Calculated properties

Ni2Si2Zr (No. 139), palladium replacing zirconium, 1 in every 5 substituted / r²SCAN / ΔE_sub 3.15 eV
BaLaMnNbO6 (No. 1) / HSE06 (remark: not the ground state) / computed largest gap near E_F 3.095 eV / computed energy separation between the highest filled and lowest empty states 3.095 eV / maximum local spin moment 4.394 Bohr magnetons
3R-moly disulfide, rhodium replacing molybdenum, 1 in every 16 substituted / r2SCAN+D3(BJ) / ΔE_sub 4.19 eV
AgCd2GaS4 (Pmn21), C substituting for S (site 1 of 3), 1 in 16 / r2SCAN+rVV10 / net spin magnetization integrated over the cell 2 Bohr magnetons / maximum local spin moment 0.854 Bohr magnetons